{"formula": "gallium nitride", "case": "defect pair of a substitutional iron impurity at the gallium site and a substitutional oxygen impurity at the nitrogen site, charge 0, spin 2, about Cs symmetry", "xc": "DD-PBE0 on HSE06 geometries", "net spin on all the Fe atoms [electrons]": 3.61, "net spin on all the Ga atoms [electrons]": 0.07, "net spin on all the N atoms [electrons]": 0.27, "net spin on all the O atoms [electrons]": 0.04}
{"formula": "β-Ga2O3", "sg": "C2/m", "case": "Fe on Ga's site next to Zn on Ga's site, charge +2, spin 3, on the Ga site with 4 O at a mean 1.84 Å and the Ga site with 6 O at a mean 2.00 Å, about C1 symmetry", "xc": "r2SCAN on HSE06 geometries", "remark": "the ground state is unsure", "net spin on all the Fe atoms [electrons]": 3.42, "net spin on all the Ga atoms [electrons]": -0.01, "net spin on all the O atoms [electrons]": 2.58, "net spin on all the Zn atoms [electrons]": 0.02}
{"formula": "magnesium oxide", "case": "substitutional iron impurity at the magnesium site, charge 0, spin 2, about C2h symmetry", "xc": "HSE06", "net spin on all the Fe atoms [electrons]": 3.68, "net spin on all the Mg atoms [electrons]": 0.01, "net spin on all the O atoms [electrons]": 0.31}